With DFT-LDA, we obtain for monoclinic ordered In0.5Ga0.5Cl3 in C2, No. 5 an incompressibility of 22 GPa. Calculations on monoclinic Y4AsP2Sb in P2/m, No. 10 with GGA-PBEsol yield an E − E(Cmmm ordering) of -24.10 meV per atom. Calculations on tetragonal CuPTe3 in P4_2/mnm, No. 136 ((001) plane strained biaxially by -0.75%) with r2SCAN meta-GGA yield an out-of-plane strain ε_⊥ for the (001) orientation of 0.730 %. With HSE06 hybrid DFT, we obtain for rhombohedral Al5In2P3As4 in R3m, No. 160 a calculated minimum direct band gap of 1.822 eV.